Computed values

tungstenite (tungsten disulfide) [P6₃/mmc, No. 194], strontium substituting for tungsten by G0W0 from r2SCAN + r2SCAN+rVV10 relaxation energies (remark: not converged with the cell's size; a lower state may be missing; not checked against measurements) => (-/0) CTL above the VBM 0.11 eV
titanium disilicide [Cmcm, No. 63], P substituting for Ti in an off-center position by PBEsol (remark: not checked against measurements) => E_f − E_f,min for P sites, Ti-rich limit bounded by zero native defect formation energy 4.71 eV, E_f − E_f,min for P sites, Si-rich limit bounded by zero native defect formation energy 0.92 eV, relative formation energy of P (most stable site = 0) at chemical potentials midway between the two limits 2.82 eV
a-In–Ga–Zn–O with cation ratio In:Ga:Zn = 1:3:6, O atom (bonded to 1 In, 1 Ga and 1 Zn at 1.85 to 2.12 Å), no defects, quench #3 by r²SCAN (remark: such values missed their lab check; a learned potential made the glass) => ¹⁷O QCC (C_Q) 5.68 MHz, ηQ 0.60
bare ruthenium(0001), reaction HfCl4 → HfCl3* + Cl* at a full inhibitor layer of butanal (bound by butanal → C4H7O* + ½ H2; 3.8 per nm²), less one molecule per cell,, 1.57 nm² supercell by optB88-vdW//r2SCAN+rVV10 (remark: not checked against measurements; from a constrained structure, not a true saddle; the inhibitors move aside, over an unknown barrier) => apparent barrier (transition state vs. separated reactants) -1.93 eV, activation barrier relative to the adsorbed state 0.16 eV, shift of the transition-state energy by the inhibitor, inhibited less uninhibited surface, each at its best site 0.32 eV
N-Si2 dangling bond near the polar GaN/Si₃N₄ interfaces, 3.3 Å into the amorphous Si3N4 from interface 2, the N face, (000-1), of GaN against Si3N4, total charge 0, reaction: N• + H2 → N-H + H by RPBE + transition-state theory with a kT/h prefactor (remark: one path at one site in one model; the released atom ends up bonded, not free; more than one step, with one saddle converged; not checked against measurements) => log10(k_forward [s⁻¹]), ZPE included, at 125 °C 10.6, log10(k_forward [s⁻¹]), ZPE included, at 400 °C 11.8
AlHMe2 adsorbed on Si(100)-(2×1), with one Cl on each dimer atom, undissociated, 0.85 molecules/nm² by rev-vdW-DF2//r2SCAN+rVV10 (remark: not checked against measurements; counts from the monomer, though the vapour can be largely dimers; at best metastable, as a reacted form is lower in r2SCAN+rVV10) => binding energy to the surface (negative if bound) -0.36 eV
Sc-doped, O-deficient tetragonal ZrO₂ (P42/nmc) with Sc on 6.25% of cation sites and compensating vacancies on 1.56% of O sites, in-plane cell vectors of the polar phase's (111) plane scaled by +2% biaxial strain, own orientation of lowest energy, one special quasi-random Zr₃₀Sc₂O₆₃ cell by r2SCAN+rVV10 (remark: not checked against measurements; the tetragonal cell is distorted, and is tetragonal only on average) => shortest pseudocubic lattice parameter 5.107 Å, intermediate-length cell edge in the pseudocubic setting 5.125 Å, length of the longest pseudocubic cell edge 5.230 Å
the reaction chain-C6* → 2 CCC* on Si-terminated tetragonal WSi2(112), chain-C6: a chain of bare carbon atoms by optB88-vdW//rev-vdW-DF2 (remark: the same calculation in rev-vdW-DF2 missed its lab check) => barrier height from the adsorbed reactant to the transition state 2.49 eV
cubic indium phosphide [F4̄3m, No. 216], yttrium substituting for indium, neutral charge state, defect density 1×10²⁰ cm⁻³ by HSE06 (partly with r2SCAN force constants) + T-matrix and Boltzmann transport (remark: the same calculation in r2SCAN missed its lab check) => decrease in the lattice contribution to the thermal conductivity at 300 K 57 %, extra thermal resistivity at T = 300 K 19 m K/kW
amorphous SiO2 with 4.1 OH per nm², reaction O-H* + B2H6 → O-BH2* + BH3* + H2 (with further changes of bonds), 1.45 nm² cell, gas at 10 Pa by transition-state theory on ωB97M-V//r2SCAN+rVV10 (remark: r2SCAN+rVV10 missed its lab check on sticking probabilities; one patch of a glass that a learned potential made; other bonds change too; the slab has a lower form) => log10(net TOF / s⁻¹) at 150 °C, without competing reactions -6.5, log10(net TOF / s⁻¹) at 250 °C, without competing reactions -5.1, log10(net TOF / s⁻¹) at 350 °C, without competing reactions -4.1, log10(net TOF / s⁻¹) at 450 °C, without competing reactions -3.4
in-layer Pt interstitial defect in free-standing ML 2H-MoS₂ by HSE06 (remark: the same atoms are lower as another defect; such sites, shapes and spins missed their lab check) => total spin moment, charge state 0 2 μB, dNN(Pt–S), q = 0 2.28 Å, Bader net charge on platinum in charge state 0 -0.11 e, total spin moment, charge state -1 1 μB, dNN(Pt–S), q = -1 2.26 Å, Bader net charge on platinum in charge state -1 -0.01 e
In+Nb co-substituted Hf₀.₅Zr₀.₅O₂ with the tetragonal P42/nmc structure (cation-site fractions: 12.5% In, 12.5% Nb), zero stress, one Hf₁₂Zr₁₂In₄Nb₄O₆₄ special quasirandom structure (SQS) by PBEsol (remark: not checked against measurements; the tetragonal cell is distorted, and is tetragonal only on average; the cell is held, and may deform if free) => average high-frequency dielectric constant ε∞ 5.47
near-interface V_O, SiO₂ on the polar faces of GaN, GaN(0001̄)/a-SiO₂, N face, interface 2, 4.1 Å into a-SiO₂, site coordinated by 2 Si by r²SCAN (remark: one site in one model; shallow levels aren't counted) => stable defect charge at EF − EV = 0, with EV that of GaN 2 e, lowest-energy charge state with the Fermi level at the GaN CBM 0.00 e
monoclinic hafnium oxide [P2₁/c, No. 14], nitrogen interstitial, charge 0, spin 1/2, about C1 symmetry, nucleus: Hf with 7 O at 2.07 to 2.30 Å and 1 N at 2.21 Å, 2.21 Å from the atom with the most spin by r2SCAN on HSE06 geometries (remark: the isotropic part lacks core polarization) => Hf-177 isotropic HFCC -12.8 MHz, dipolar ¹⁷⁷Hf hyperfine coupling constant T (A∥ = a_iso + 2T) 0.23 MHz
amorphous InGaZnO₄, O atom (neighbours Ga at 1.83 Å (which has 4 O), Ga at 1.92 Å (4 O), Zn at 2.12 Å (5 O)), undefected host, quenched structure no. 2, broadening width 1 eV, energies corrected to reproduce the experimental peak in ZnO by r2SCAN with a full core hole (remark: not checked against measurements; a learned potential made the glass) => maximum cross-section σ_max of the 1st of 3 O K-edge absorption peaks 1.13 Mb, peak absorption cross section at the oxygen K edge (2nd peak out of 3) 0.80 Mb, O K-edge NEXAFS cross section at the 3rd of 3 maxima 0.36 Mb
a-In–Ga–Zn–O with cation ratio In:Ga:Zn = 2:1:2, O atom (bonded to 2 Ga and 1 Zn; 3.49 Å from the defect) at an O vacancy holding one H (charge -1; as H on metal; the missing O was bonded to 1 In, 1 Ga and 1 Zn; nearest metals Ga at 1.8 Å, Zn at 2.0 Å, In at 2.5 Å, Zn at 3.0 Å and Zn at 3.3 Å) by r²SCAN (remark: such values missed their lab check; a learned potential made the glass; it may ionize in a larger cell; metals trap two of the electrons, and in HSE06 such forms are almost never as stable as charge +1; includes a lasting rearrangement of the glass; the sign means little, as η is near 1) => ¹⁷O QCC (C_Q) -3.96 MHz, ηQ 0.94
amorphous In-Ga-Zn oxide (In:Ga:Zn = 4:1:1), Zn atom (bonded to 5 O; 3.63 Å from the defect) at an O vacancy holding one H (charge -1; as H on metal; the missing O was bonded to 3 In and 1 Zn; nearest metals Ga at 1.7 Å, In at 1.7 Å, In at 2.5 Å, In at 2.9 Å and Zn at 3.2 Å) by r²SCAN (remark: not checked against measurements; a learned potential made the glass; metals trap two of the electrons, and in HSE06 such forms are almost never as stable as charge +1; without the cell's charged background, about 0.2 eV higher per unit of positive charge; with the core hole its sign may differ) => initial-state Zn 1s core-level shift (CLS) from the mean Zn binding energy in the defect-free film -0.08 eV, defect-induced initial-state shift in the Zn 1s binding energy of the same atom 0.01 eV
CoCl2(10-14) with one added CoCl2 unit, reaction Co(CH3)* + Cl* → CoCl(CH3)(g) at the added Co atom (originally bonded to 4 Cl), 1.49 nm² cell by HSE06-D3(BJ)//r2SCAN+rVV10 (remark: not checked against measurements; another spin state is close in energy) => ΔE_des of the etch product 1.50 eV
CoSi [P213], off-center O on Co's site by RPBE + defect scattering theory (remark: not checked against measurements; only the initial slope, as a whole at.% may add far less; may not be converged with the cell's size; it's magnetic in only some functionals) => residual resistivity per atomic percent in the dilute limit 1070 μΩ cm per at.%
gas-phase silylation IrCp(CO)2 + SiH4 → Ir(SiH3)(CO)2 + CpH by PBE0-D3(BJ)//ωB97X-D3(BJ) (remark: not checked against measurements; a lower saddle may exist) => ΔHTS (298 K, singlet, step 2 of 2, vs. separated reactants) 105.1 kJ mol⁻¹
gas-phase dissociative electron attachment e⁻ + Zn(allyl)Me → ZnMe⁻ + allyl by PBE0-D3(BJ)//ωB97X-D3(BJ) (remark: not checked against measurements) => Eth (thermochemical, 0 K) 1.56 eV
bond scission of adsorbed CH₃CH that gives CH₃C* and H* on nickel (111) by harmonic transition-state theory on r2SCAN+rVV10//rev-vdW-DF2 (remark: the same calculation in rev-vdW-DF2 missed its lab check on barriers) => log10 k_fwd (s⁻¹) at 200 °C 11.6, log10 k_fwd (s⁻¹) at 300 °C 11.9, log10 k_fwd (s⁻¹) at 400 °C 12.1, log10 kb (s⁻¹ per site, unit coverages) at 300 °C 6.6
an adatom of Ni on free-standing monolayer GaS by dielectric-dependent range-separated hybrid r2SCAN (remark: such values missed their lab check) => (0/+) CTL above the VBM 1.64 eV, (0/+) CTL below the CBM 2.65 eV, (+1/0) charge transition level relative to the vacuum level -5.69 eV
surface Hf vacancy on Hf/Si-terminated Hf₂Si(101) (CuAl₂ structure), ideal surface with the energetically preferred termination by r²SCAN (remark: not checked against measurements; may include the magnetism of the slab's underside; uses lower magnetic states in which it wasn't relaxed; this ideal face wouldn't be stable in equilibrium; the path runs obliquely to this direction) => hop-rate prefactor along [1̄1̄1] (Vineyard, harmonic approximation) 35 THz, modulus of the imaginary normal-mode frequency at the saddle-point configuration, jump along [1̄1̄1] 1.4 THz
OH⁻ attack on a SiH(SiH₃)₂-GeH₃ cluster representing SiGe with Si–Ge bond rupture in aqueous medium, 1 M etchant, 3 more waters treated explicitly, associative channel by ωB97M-V/SMD//B3LYP-D4 (remark: this method missed its lab check) => electronic energy of the exit-channel complex relative to the separated-reactant asymptote -96.3 kJ mol⁻¹
Sr-substituted m-phase HfO₂ (P21/c) with a Sr cation fraction of 3.12% and a compensating O-vacancy fraction of 1.56%, zero stress, one Hf₃₁SrO₆₃ special quasirandom structure (SQS) by r2SCAN+rVV10 (remark: not checked against measurements) => B_VRH 184 GPa, VRH shear modulus 98 GPa
amorphous In₂O₃, In atom (neighbours O at 2.13, 2.19, 2.20 and 2.23 Å; H at 1.76 Å; nearest metal In at 3.26 Å; 1.76 Å from the defect) at an O vacancy holding one H (charge -1; as H on metal; the missing O was bonded to 3 In; nearest metals In at 2.1 Å, In at 2.4 Å, In at 2.5 Å, In at 3.2 Å and In at 3.6 Å) by HSE06 on r2SCAN geometries (remark: such values missed their lab check, which had only other elements; a learned potential made the glass; it may ionize in a larger cell; metals trap two of the electrons, and in HSE06 such forms are almost never as stable as charge +1; includes a lasting rearrangement of the glass) => nuclear quadrupole interaction constant C_Q(¹¹⁵In) -237 MHz, ηQ 0.66
bond scission of adsorbed CH₃CH₂C(O)CHCHCCH that gives CH₃CHC(O)CHCHCCH* and H* on molybdenum (110) by RPBE//rev-vdW-DF2 (remark: not checked against measurements) => ΔE_rxn (species adsorbed separately) -0.09 eV
the gas-phase reaction SnCl3(NEt2) → SnCl2(NEt2) + Cl by a collision-limit estimate on CCSD(T)//PBE0-D3(BJ) (remark: not checked against measurements) => log10 of an upper bound on the high-pressure rate constant in s⁻¹ at 200 °C -18.2, log10 of an upper bound on the high-pressure rate constant in s⁻¹ at 300 °C -12.0, log10 of an upper bound on the high-pressure rate constant in s⁻¹ at 400 °C -7.6
reactant complex of the gas-phase oxidative addition CuCp + NH3 → CuH(NH2)Cp, singlet state by PBE0-D3(BJ)//ωB97X-D3(BJ) (remark: not checked against measurements) => ΔH_298 with respect to the isolated reactants -135.1 kJ mol⁻¹
the aqueous cleavage of the Si-O bond of SiF3-OSi(NH2)3 (a cluster model of silicon oxynitride) by F⁻, 3 further explicit waters, etchant at 1 mol/L, associative path by PBE0-D3(BJ)/SMD//B3LYP-D4 (remark: this method missed its lab check) => ΔG‡(25 °C, largest rise from reactants or any earlier minimum) 45.0 kJ mol⁻¹, log₁₀(k_TST/s⁻¹) per bond (25 °C, [etchant] = 1 M) 4.9
SiN(CH₃)₂(ads) + H(ads) → HN(CH₃)₂(ads) + Si(ads) on Si-terminated Mo₃Si(110) by rev-vdW-DF2 (remark: this method missed its lab check) => ETS − EIS, with the reactants adsorbed separately as the initial state 1.19 eV